First-principles data

formula  space group  case  lab value  method  remark  γ_surf [J m-2]
GeSiO4 (010) surface  No. 65  6.1 Å film  -  MS2  doubtful: it includes the strain energy of another functional's geometry  0.95
AgCuF4 (001) surface  No. 14  5.3 Å film  -  LDA  -  0.30
Ge3Si2C  Imm2  (100) surface, 7.2 Å film  -  r2SCAN+D3(BJ)  doubtful: it includes the strain energy of another functional's geometry  1.23
L10 AuCu  P4/mmm  (110) surface, 8.2 Å film  -  EAM (force field)  -  1.41
NbRh (110) surface  No. 123  10.0 Å film  -  r²SCAN  -  2.60
BNbO4 (110) surface  No. 141  6.7 Å film  -  PBEsol  doubtful: it includes the strain energy of another functional's geometry  1.58
In3GaSb4 (010) surface  No. 8  9.3 Å film  -  PET-OMat-S (machine-learned potential)  -  0.36
KH  Fm-3m  (110) surface, 15.9 Å film  -  LDA (VWN)  doubtful: it includes the strain energy of another functional's geometry  0.39
RuNiGe2 (001) surface  No. 4  14.2 Å film  -  optB86b-vdW  doubtful: it includes the strain energy of another functional's geometry  2.13
HfZr2CN2  Immm  (001) surface, 19.6 Å film  -  PBE  -  2.25
hexagonal zinc monoselenide (10-10) surface  -  7.0 Å film  ZnSe (F-43m): surface energy = 0.6 J/m² ((110) face, fracture energy, fracture experiments)  LDA  doubtful: it includes the strain energy of another functional's geometry  0.52
rock-salt strontium monoxide (110) surface  -  7.2 Å film  -  PET-MAD-S 1.6+D3(BJ) (machine-learned potential)  -  1.44